First-principles data

LAK predicts that the neutral point defect V_As in lithium manganese arsenide (LiMnAs) (P4/nmm) (24-atom cell) has a N(E) within ~0.4 eV of E_F of 0.106 states/eV per atom and a largest atomic spin magnetic moment of 4.059 μ_B.

HSE06 predicts that the point defect W_Ti in MAX-phase GaTi2C (1 in 16) has a N(E) within ~0.4 eV of E_F of 0.257 states/eV per atom.

PBEsol predicts that Y2RuNi3P4 (P-4m2) has a N(E) within ~0.4 eV of E_F of 0.424 states/eV per atom.

PBEsol predicts that strontium iridium gallium germanide (Sr2Ir2GaGe) (P4mm) has a N(E) within ~0.4 eV of E_F of 0.484 states/eV per atom.

LDA predicts that a neutral In vacancy (next to 4 P) in In5N2P2Sb (I-4m2) (30-atom cell) has a N(E) within ~0.4 eV of E_F of 0.289 states/eV per atom.

HSE06 predicts that Ca2AgTeO6 (P1) has a N(E) within ~0.4 eV of E_F of 0.228 states/eV per atom.

r2SCAN+SOC predicts that Ti3NbPt12 (P4/mmm) has a N(E) within ~0.4 eV of E_F of 0.935 states/eV per atom.

mBEEF predicts that Ti5VC2N4 (Cm) has a N(E) within ~0.4 eV of E_F of 0.377 states/eV per atom.

PBEsol predicts that Hg substituting for Au in Pd3Au2In3 (P63/mcm) (1 in 8) has a N(E) within ~0.4 eV of E_F of 0.432 states/eV per atom.

r2SCAN predicts that Sb substituting for Se (3-fold site) in a sheet of ZrSe3 (4.17% Sb) (remark: doubtful: the cells may differ in a second way, such as a distortion that only some of them made, so their differences needn't come from the stated change) has a N(E) within ~0.4 eV of E_F of 0.133 states/eV per atom.

MS-B86bl predicts that Al substituting for Sn in Pd2Sn (Pnma) (1 in 8) has a N(E) within ~0.4 eV of E_F of 0.327 states/eV per atom.

mTASK predicts that the point defect Zn_Co in B2 CoSi (12.5% Zn) has a N(E) within ~0.4 eV of E_F of 0.468 states/eV per atom, a spin polarization near E_F of -55.93 %, a total magnetic moment per cell of 3.668 μ_B and a largest atomic spin magnetic moment of 0.709 μ_B.

r2SCAN predicts that a neutral Rh-on-In antisite (site 2 of 2) in RhPt12In3 (P4/mmm) (32-atom cell) has a N(E) within ~0.4 eV of E_F of 0.975 states/eV per atom.

r2SCAN+rVV10 predicts that nickel gold antimonide (Ni3AuSb8) (R-3) has a N(E) within ~0.4 eV of E_F of 0.362 states/eV per atom.

r2SCAN gives W substituting for Ti in ScTiNi4Al2 (P4/mmm) (1 in 4) a N(E) within ~0.4 eV of E_F of 0.638 states/eV per atom.

TM gives the point defect Sc_Nb in D022 Al3Nb (I4/mmm) (20% Sc) a N(E) within ~0.4 eV of E_F of 0.293 states/eV per atom.

rev-vdW-DF2 predicts that intermetallic Ba6Cu3AlGa20 (C222) (remark: doubtful) has a N(E) within ~0.4 eV of E_F of 0.349 states/eV per atom.

AM05 predicts that Mo5Sn (Cmmm) has a N(E) within ~0.4 eV of E_F of 0.862 states/eV per atom.

PBEsol gives the neutral point defect V_Pt (4-fold site) in lanthanum platinum nickel silicide (La2Pt3NiSi4) (P-4m2) (30-atom cell) a N(E) within ~0.4 eV of E_F of 0.534 states/eV per atom.

HSEsol gives the neutral point defect H_i in scandium bismuth selenide (ScBiSe) (P4/nmm) (24-atom cell) a N(E) within ~0.4 eV of E_F of 0.411 states/eV per atom.

HSE06 gives W substituting for Au in beta-Ti3Au (Pm-3n) (1 in 8) a N(E) within ~0.4 eV of E_F of 0.748 states/eV per atom.

HSE06 predicts that a neutral Ti-on-Te antisite (next to 2 Ni and 2 Ti) in TiNi2Te3 (P21/m) (24-atom cell) has a N(E) within ~0.4 eV of E_F of 0.478 states/eV per atom.

HSE06 predicts that the point defect Sr_Ba in intermetallic BaCaPtAl (R3m) (1 in 7) has a N(E) within ~0.4 eV of E_F of 0.733 states/eV per atom.

HSE12s gives the point defect Zr_Al in cobalt aluminum silicide (Co2AlSi2) (P-3m1) (1 in 9) a N(E) within ~0.4 eV of E_F of 0.218 states/eV per atom.

HSE06+D3(BJ) predicts that the neutral point defect Te_Pd (site 3 of 3) in Pd3Ti2Te8Se2 (P3m1) (45-atom cell) has a N(E) within ~0.4 eV of E_F of 0.366 states/eV per atom.

r2SCAN predicts that the neutral point defect V_La in lanthanum telluride (La4Te7) (Cmm2) (33-atom cell) has a N(E) within ~0.4 eV of E_F of 0.286 states/eV per atom.

optB88-vdW gives the point defect Cd_Mg in intermetallic MgLaY (I4mm) (1 in 9) a N(E) within ~0.4 eV of E_F of 1.209 states/eV per atom.

PBEsol gives the neutral point defect V_Al (next to 6 Al and 8 Co) in intermetallic IrCo4Al5 (Cmmm) (40-atom cell) a N(E) within ~0.4 eV of E_F of 0.381 states/eV per atom.

WC gives the point defect I_Te (site 4 of 4) in niobium tungsten molybdenum telluride (NbWMo2Te8) (P-6m2) (1 in 32) (remark: doubtful: the cells may differ in a second way, such as a distortion that only some of them made, so their differences needn't come from the stated change) a N(E) within ~0.4 eV of E_F of 0.337 states/eV per atom.

r2SCAN+SOC gives a neutral Nb vacancy in Nb2CN (Cmc21) (32-atom cell) a N(E) within ~0.4 eV of E_F of 0.443 states/eV per atom.

r2SCAN+SOC gives the neutral point defect S_i in ZrHfCS (R3m) (28-atom cell) a N(E) within ~0.4 eV of E_F of 0.197 states/eV per atom.

PBEsol gives Ga substituting for Si (site 4 of 7) in GeSi7C7Sn (P3m1) (1 in 21) (remark: doubtful: the cell isn't fully relaxed) a N(E) within ~0.4 eV of E_F of 0.126 states/eV per atom.